Simulation summary

At the r2SCAN ΔSCF on r2SCAN+rVV10 geometries level, a Cl atom (in BCl2; bonded to B, and to Al of the surface) of reacted BCl3 (split into BCl2 (on Al and O) and Cl (on Al)) on bare, unpassivated amorphous Al2O3 (adsorbed at an areal density of 0.90/nm²) (remark: not checked against measurements; one small patch, and a learned potential made the glass; other products may be lower) shows a ΔBE(Cl 2p3/2) vs. Cl bonded to B in BCl3(g) of -1.04 eV, a Cl 2p3/2 BE shift, initial-state part (reference: Cl bonded to B in gas-phase BCl3) of 0.13 eV and a Cl 2p3/2 BE shift due to final-state effects, referenced to Cl bound to B in BCl3 vapor of -1.17 eV.
According to PBEsol, antipolar orthorhombic (Pbca) HfO2 with La on 6.25% of the cation sites and Nb on 6.25% of the cation sites (clamped to the polar phase's (001) plane at +2% biaxial strain, in its own lowest orientation, one quasi-random Hf28La2Nb2O64 cell) (remark: not checked against measurements) has a theoretical Eg (counting any defect levels) of 2.91 eV.
According to r²SCAN, a free-standing [110] NW (diameter 0.97 nm) of osmium monosilicide [Pm-3m] (24-atom Os12Si12 repeat unit) has a mean change in bond length after relaxation, relative to the as-cut structure of -1.4 % and a maximum transverse internuclear separation d_max in the wire of 8.8 Å.
According to RPBE on rescaled r2SCAN geometries, a free-standing 0.72 nm thick (100) film of Nb3Al [Pm-3n] (5 atomic layers, both faces Al/Nb-terminated) (remark: this method missed its lab check on elements' work functions) has a workfunction ϕ of 4.05 eV.
At the DD-r2SCAN level, a Ca–Zn defect pair (Ca(Ga)–Zn(Ga)) in monoclinic gallia (lowest-energy configuration for each charge state) (remark: the supercell may bias an open shell's anisotropy; not checked against measurements) shows a formation energy shift per percent of tensile biaxial (001) strain, q = -1, at EF = EV of -323 meV/% and a strain sensitivity of the charged-state formation energy at the VBM, q = -1, uniaxial tensile stress along [100], signed per unit tensile strain of -72 meV/%.
At the HSE06 level, a Ca–vacancy defect pair (Ca(Hf)–V(O)) in baddeleyite-type hafnium dioxide (charge +1, spin 1/2, on the O site with 3 Hf at a mean 2.08 Å, about C1 symmetry, nucleus: Ca with 6 O at 2.20 to 2.32 Å, part of the defect, 2.26 Å from the atom with the most spin) (remark: this charge is never the stable one) shows a ⁴³Ca nuclear quadrupole coupling constant of -6.33 MHz, a η of 0.48, a local spin population from Voronoi analysis of 0.000 electrons, a site-projected net spin of s character (PAW sphere) of -0.001 electrons and a d-orbital spin population in the atom's PAW sphere of -0.001 electrons.
At the HSE06 level, Sc on Si's site next to a vacancy of Si in 4H-SiC [P63mc] (on the hexagonal site of Si and the quasi-cubic site of Si, net spin 3 μB at charge -2 and 2 μB at charge -3) (remark: the same atoms are lower as another defect; the spin is unsure; the pair isn't bound at some charges; such energies were too low in their lab check) shows a photon energy of vertical emission on electron capture at charge -2, if radiative of 0.13 eV, a Franck-Condon photoionization energy for electron release from charge -3 of 0.90 eV, a vertical emission energy for recombination of a valence band hole with the defect in charge state -3 of 2.24 eV and an E_opt (vertical), hole photoionization to the valence band from charge -2 of 3.01 eV.
According to r²SCAN, an In atom (neighbours O at 2.03, 2.15, 2.19 and 2.25 Å; H at 1.78 Å; nearest metal Zn at 3.00 Å; 1.78 Å from the defect) at an O vacancy holding two H (charge 0; as two H on metals; the missing O was bonded to 1 In, 1 Ga and 2 Zn; nearest metals Ga at 1.8 Å, Zn at 2.1 Å, In at 2.4 Å, Zn at 2.6 Å and Ga at 3.3 Å) in a-In–Ga–Zn–O with cation ratio In:Ga:Zn = 1:1:4 (remark: not checked against measurements; a learned potential made the glass; with the core hole its sign may differ) has an initial-state indium 1s core-electron binding energy minus its mean value in the film without defects of 0.34 eV and a defect-induced initial-state shift in the In 1s binding energy of the same atom of 0.05 eV.
According to ωB97X-D3(BJ) (ωB97X-V for some structures), the product complex of the gas-phase silylation ReCl5 + Si2H6 → Re(SiH3)Cl4 + SiH3Cl (triplet) has an entropy change from the isolated reactants at 298 K and 1 bar of -141.0 J/(mol K).
At the r2SCAN+rVV10 level, the reaction Ge-Se + H2S → Ge-SH + H-Se of one molecule with one Ge-Se bond in a-GeSe2 (one bond chosen as representative, 2.36 Å long, coordination 4 Se at the attacked Ge and 2 Ge at the leaving Se, angle at that Se 102°) (remark: a learned potential made the glass) shows a ZPE correction to the energy of the unreacted molecule next to the bond (relative to the free gas and bare glass) of 0.08 eV, a zero-point vibrational energy (ZPVE) correction to the saddle-point energy relative to the free molecule and the gas-free glass of 0.01 eV and a ΔE_ZPE for the reaction (starting from the free gas and the empty glass) of 0.05 eV.
At the r2SCAN on r2SCAN+rVV10 geometries level, a C atom (in C4H13N2OSi; bonded to 3 H and N; one of 4 alike) of the adsorbed product of the step O-SiH(NMe2)2* + H2O2 → O-Si(NMe2)2(OH)* + H2O (earlier: SiH(NMe2)3 binds at O-H and loses NMe2 as HNMe2) on α-cristobalite SiO2(101) with 4.9 single silanols per nm² (coverage 0.61 per nm²) (remark: the product may have lower forms) shows a Bader effective charge of carbon in the ground state of 0.31 e, a QTAIM charge of C in the presence of the core hole, including the hole's charge of -0.75 e, an increase in the adsorbate's Bader electron population with the core hole (an overestimate of the charge transfer) of 0.07 and a spread of initial-state C 1s binding-energy shifts over like sites (maximum minus minimum) of 0.29 eV.
At the DD-PBE0 on HSE06 geometries level, Nb on Zr's site in monoclinic ZrO2 [P21/c] (charge 0, spin 1/2, about C1 symmetry, nucleus: Zr with 7 O at 2.04 to 2.28 Å, 3.32 Å from the atom with the most spin) (remark: hardly checked against measurements for such a metal; the isotropic part is numerically unsure by about 3 MHz; the isotropic part lacks core polarization) shows an isotropic hyperfine parameter a for zirconium-91 of -4.05 MHz.
According to r2SCAN+rVV10, a Cl atom (in BCl2; bonded to B, and to Zn of the surface) of reacted BCl3 (split into BCl2 (on O and Zn) and Cl (on Zn)) on bare wurtzite ZnO(10-10) (coverage 0.75 per nm²) (remark: other products may be lower) has a Cl-B bond distance of 1.82 Å, a r(Cl_ads–Zn_surf) of 2.53 Å and a z − z(top heavy atom of the adsorbate-free surface) of 2.0 Å.
According to binary-encounter-Bethe (BEB) theory on G0W0 levels//ωB97X-D3(BJ), gaseous As2 (name: diarsenic) (remark: this method missed its lab check) has a peak total electron-impact ionisation cross-section of 8.86 Å².
At the r²SCAN level, (0001) cleavage with Ag replacing Ru atoms at the fracture plane in ruthenium metal [P63/mmc] (Ag at the cleaved surface after relaxation, Ag areal density 3.95 nm⁻², i.e. 1 per 4 in-plane primitive cells, uncharged cell, interlayer spacing 2.13 Å at the cut) shows a net Bader charge of silver of -0.10 e, a minimum Ag-Ru distance of 2.739 Å and a height h_Ag above the highest host surface atom of 0.43 Å.
According to RPBE//rev-vdW-DF2, the reaction dmap* → CH3N(CH3)CH2C(CH3)O* + H* on Al/Ni-terminated NiAl(110) precovered with 2.4 dmap per nm² (1.64 nm² cell, dmap: 1-dimethylamino-2-propoxide) (remark: the layer rearranges into a lower form than its reference; the layer has a lower arrangement that the search missed; the layer rearranges into a higher form than its reference, and a lower one may exist) has an activation barrier for the back reaction starting from separately adsorbed products of 1.40 eV.
At the r2SCAN with half a core hole level, an O atom (neighbours Zn at 1.98 Å (which has 4 O), Zn at 1.99 Å (5 O), In at 2.12 Å (6 O), In at 2.26 Å (5 O)) in a-In–Ga–Zn–O with cation ratio In:Ga:Zn = 3:1:2 (quenched structure 6, no defects, broadening of 1 eV, energy axis shifted so the ZnO peak matches experiment) (remark: not checked against measurements; a learned potential made the glass) shows a X-ray absorption cross-section σ at O K-edge peak 1 of 3 of 1.17 Mb, a σ_abs at O K-edge peak 2 of 3 of 0.97 Mb and a photoabsorption cross-section σ at the 3rd of 3 O K-edge peaks of 0.46 Mb.
At the binary-encounter-Bethe (BEB) theory on Hartree-Fock orbitals with an ωB97M-V threshold level, gaseous GaO (name: gallium monoxide) (remark: not checked against measurements) shows a total electron-impact ionization cross section at 12 eV of 0.336 Å², a total electron-impact ionization cross section at 15 eV of 1.03 Å², a total electron-impact ionization cross section at 20 eV of 2.08 Å², a total electron-impact ionization cross section at 30 eV of 3.35 Å², a total electron-impact ionization cross section at 50 eV of 4.42 Å² and a total electron-impact ionization cross section at 70 eV of 4.71 Å².
At the PBEsol level, Hf0.5Zr0.5O2, polar orthorhombic phase (Pca21) ((011)-oriented film at +2% epitaxial strain, biaxial, one Hf16Zr16O64 special quasirandom structure, uniform switching in which polar layers become spacers and vice versa) (remark: the same calculation in r2SCAN+rVV10 missed its lab check; real films switch at far lower fields) shows a theoretical intrinsic coercivity from the steepest slope of the polarization-reversal path, forward of 13.4 MV/cm and an Ec (intrinsic, max. path slope, backward) of 12.9 MV/cm.
At the harmonic transition-state theory on optB88-vdW//rev-vdW-DF2 level, the reaction Ti(N(CH3)2)3(Cp)* + H* → Ti(N(CH3)2)2(Cp)* + HN(CH3)2* on N/Ti-terminated TiN(100) (remark: the same calculation in rev-vdW-DF2 missed its lab check on barriers) shows a log10 of the forward rate constant in site⁻¹ s⁻¹ at 200 °C and unit coverages of -3.9, a log10 of the forward rate constant in site⁻¹ s⁻¹ at 300 °C and unit coverages of -0.9, a log10 of the forward rate constant in site⁻¹ s⁻¹ at 400 °C and unit coverages of 1.2 and a log10 of the backward rate constant in site⁻¹ s⁻¹ at 300 °C and unit coverages of -16.5.
At the r2SCAN+rVV10 level, a C atom (in C2H5Zn; bonded to 3 H and C) of reacted ZnEt2 (split into C2H5Zn (on F) and C2H5 (on Al)) on AlN(0001) with a 3:4 ratio of adsorbed F to top-layer Al (adsorbed at an areal density of 1.00/nm²) (remark: the slab has an unscreened polarization field; other products may be lower) shows a C-H bond distance of 1.09 Å, a carbon–carbon bond length of 1.53 Å and a z − z(top heavy atom of the adsorbate-free surface) of 3.1 Å.
According to LAK on r2SCAN geometries, an O atom (bonded to 1 Ga and 3 Zn; 3.49 Å from the defect) at interstitial H (charge -1; as a hydroxyl; nearest metals Zn at 2.5 Å, Zn at 2.5 Å, Zn at 2.8 Å, Zn at 2.9 Å and Ga at 3.0 Å) in Ga-Zn-O in the amorphous phase (Ga:Zn at. ratio 1:5) (remark: such values missed their lab check; a learned potential made the glass; metals trap two of the electrons, and in HSE06 such forms are almost never as stable as charge +1; includes a lasting rearrangement of the glass; the sign means little, as η is near 1) has a ¹⁷O NMR quadrupolar coupling parameter C_Q of 1.66 MHz.
According to r2SCAN+rVV10, the band of the antisymmetric C-H stretch of CH3 bonded to N (the lower in wavenumber of 2 such; 2 modes per cell) at the reacting site before the step O-H* + O-SiMe2(NMe2)* → (O)2SiMe2* + HNMe2 (earlier: SiMe2(NMe2)2 binds at O-H and loses NMe2 as HNMe2) on amorphous InGaZnO4 with 6.9 OH per nm² (1.2 nm² cell) (remark: such values missed their lab check in r2SCAN+rVV10; one small patch, and a learned potential made the glass) has an intensity-weighted centroid of the harmonic frequencies of 3024 1/cm, an anharmonicity-corrected wavenumber (Morse model) of 2891 1/cm and a harmonic frequency ω of the deuterated analog (D for H) of 2239 1/cm.
At the r²SCAN level, an O atom (bonded to 3 In and 1 Zn; 2.77 Å from the defect) at an O vacancy holding two H (charge +2; as one H on metal and a hydroxyl; the missing O was bonded to 3 In and 1 Zn; nearest metals In at 2.1 Å, In at 2.3 Å, Zn at 2.3 Å, In at 2.6 Å and Ga at 3.3 Å) in amorphous In-Ga-Zn oxide (In:Ga:Zn = 4:1:1) (remark: not checked against measurements; a learned potential made the glass; without the cell's charged background, about 0.2 eV higher per unit of positive charge; with the core hole its sign may differ) shows an initial-state oxygen 1s core-electron binding energy minus its mean value in the film without defects of 0.53 eV and a defect-induced initial-state shift in the O 1s binding energy of the same atom of 0.19 eV.